DFT results

Crystal & Space group & System & Theory & Result \\
\hline
Mo$_{2}$CGe & P$\bar{6}$m2 & - & DFT (r2SCAN) & resistivity times mean free path, ρλ (mean over directions) 14.95 10⁻¹⁶ Ω m²; resistivity times mean free path, ρλ (in the basal plane) 19.87 10⁻¹⁶ Ω m²; resistivity times mean free path, ρλ (along c) 9.998 10⁻¹⁶ Ω m²; Poisson's ratio (Hill average) 0.254; longitudinal speed of sound in a polycrystal 7.182 km/s; transverse speed of sound in a polycrystal 4.126 km/s \\
TiGeO$_{4}$ & Cmmm & constrained to the SnGeO$_{4}$ lattice & DFT (PBEsol) & mean distance to the nearest neighbour 1.970 Å; mean distance from the Ti site to its 6 nearest neighbours 2.001 Å \\
InAlSb$_{2}$ (indium aluminum antimonide) & P$\bar{4}$m2 & - & vdW-DF-cx & hole mass (harmonic mean over directions) 0.074 m_e \\
GaAlN$_{2}$ (gallium aluminum nitride) & R$\bar{3}$m & - & DFT-LDA & volume 9 Å³/atom \\